Si36O75H6 model of amorphous SiO2 with a 1:6 OH-to-Si ratio, reaction Si-O + HBr → Si-Br + H-O of one molecule with one Si-O bond, single 1.64 Å bond picked for low TS energy, attacked Si 4-fold coordinated by O, leaving O 2-fold coordinated by Si, bond angle at that O 125° | rev-vdW-DF2 on r²SCAN+rVV10 geometries (remark: barely checked against measurements; the glass is a bond-switching model; probably about 0.2 eV too low, to judge by coupled cluster on molecules; the highest of 2 saddles; a higher saddle may lie on the way) | barrier height ΔE‡ relative to the infinitely separated molecule and glass 0.61 eV | E_act with respect to the molecule's most favorable state next to the bond 1.05 eV
(10-10) face of α-quartz SiO2 carrying 7.6 vicinal silanol groups per nm², etch step (*O)2SiF2 + HF(g) + NH3(g) → (*O)SiF3 + *OH + NH3(g) (HF breaking the Si-O back bond, with NH3 as the proton's relay; once the site has reacted with 1 HF), 1.31 nm² surface cell | RPBE//r²SCAN+rVV10 (remark: r2SCAN+rVV10 missed its lab check on barriers; a lower path may exist) | TS energy relative to isolated reactants 0.19 eV | reverse barrier from the adsorbed products 0.15 eV
amorphous GeSe, reaction Ge-Se + HF → Ge-F + H-Se of one molecule with one Ge-Se bond, mean over 3 typical bonds | r²SCAN on r²SCAN+rVV10 geometries (remark: barely checked against measurements; a learned potential made the glass; probably about 0.2 eV too low, to judge by coupled cluster on molecules; many such bonds gave no path; at some sites the attacked bond doesn't fully break) | barrier height ΔE‡ relative to the infinitely separated molecule and glass 1.22 eV | E_act with respect to the molecule's most favorable state next to the bond 1.20 eV
amorphous LaAlO3, reaction Al-O + CH3OH → Al-OCH3 + H-O of one molecule with one Al-O bond, mean over 2 typical bonds | PBE0-D3(BJ) on r²SCAN+rVV10 geometries (remark: barely checked against measurements; a learned potential made the glass; probably about 0.2 eV too low, to judge by coupled cluster on molecules; the search is unsure in glasses with a metal; many such bonds gave no path; the molecule may have easier ways to react; at some sites the attacked bond doesn't fully break; at some sites a higher saddle may lie on the way) | barrier height ΔE‡ relative to the infinitely separated molecule and glass 2.75 eV
β-Si3N4(10-10) with 4.5 × 10¹⁴ NH2/cm² and 4.5 × 10¹⁴ NH/cm², etch step (*N)3SiF + HCl(g) → (*N)2SiClF + *NH (HCl breaking the Si-N back bond), 1.32 nm² surface cell | RPBE//r²SCAN+rVV10 (remark: r2SCAN+rVV10 missed its lab check on barriers; a higher saddle may lie on the way) | TS energy relative to isolated reactants 1.29 eV | ΔE‡_rev 0.36 eV
hydrogenated amorphous silicon carbonitride (SiCN:H) with 21% H (modelled as Si46N32C26H28), reaction Si-H + HBr → Si-Br + H2 of one molecule with one Si-H bond, at one 1.49 Å bond picked for a low product, with the attacked Si bonded to 1 H, 2 N and 1 C, and the leaving H to 1 Si | PBE0-D3(BJ) on r²SCAN+rVV10 geometries (remark: barely checked against measurements; the glass is a bond-switching model; this glass's gap and easiest reactions may be those of defects; probably about 0.2 eV too low, to judge by coupled cluster on molecules) | barrier height ΔE‡ relative to the infinitely separated molecule and glass 0.96 eV | E_act with respect to the molecule's most favorable state next to the bond 1.21 eV
Y2Si2O7 glass, reaction Si-O + NH3 → Si-NH2 + H-O of one molecule with one Si-O bond, one bond chosen as representative, 1.67 Å long, coordination 4 O at the attacked Si and 2 Si at the leaving O, angle at that O 123° | r²SCAN on r²SCAN+rVV10 geometries (remark: barely checked against measurements; a learned potential made the glass; other bonds change too; probably about 0.2 eV too low, to judge by coupled cluster on molecules; the search is unsure in glasses with a metal) | barrier height ΔE‡ relative to the infinitely separated molecule and glass 2.98 eV
GeO2 glass, reaction Ge-O + HBr → Ge-Br + H-O of one molecule with one Ge-O bond, single 1.74 Å bond picked for low TS energy, attacked Ge 4-fold coordinated by O, leaving O 2-fold coordinated by Ge, bond angle at that O 131° | rev-vdW-DF2 on r²SCAN+rVV10 geometries (remark: barely checked against measurements; a learned potential made the glass; probably about 0.2 eV too low, to judge by coupled cluster on molecules; the attacked bond doesn't fully break; a higher saddle may lie on the way) | barrier height ΔE‡ relative to the infinitely separated molecule and glass -0.03 eV | E_act with respect to the molecule's most favorable state next to the bond 0.15 eV
CaMgSi2O6 glass, reaction Si-O + NH3 → Si-NH2 + H-O of one molecule with one Si-O bond, single typical site, bond length 1.68 Å, target Si coordination: 4 O, leaving O coordination: 2 Si and 1 Mg, angles to the bond at O: 96°, 126° | r²SCAN+rVV10 (remark: barely checked against measurements; a learned potential made the glass; other bonds change too; probably about 0.2 eV too low, to judge by coupled cluster on molecules; the search is unsure in glasses with a metal; includes a lasting rearrangement of the glass) | barrier height ΔE‡ relative to the infinitely separated molecule and glass 1.98 eV
hydrogen-terminated germanium (110) with one Ge-H bond per top-layer atom, etch step (*Ge)(*GeH)2GeH + Br(g) → (*Ge)(*GeH)2Ge• + HBr(g) (Br• taking H), 1.36 nm² surface cell | r²SCAN+rVV10 (remark: this method missed its lab check on barriers; a barrierless path may exist; a higher saddle may lie on the way; a lower path may exist; other bonds change too; semilocal DFT tends to lower or remove radicals' barriers; the etchant has already bound at the start; the saddle covers only a later part of the step; the saddle may be that of another motion; without the halogen atom's spin-orbit coupling) | TS energy relative to isolated reactants -0.69 eV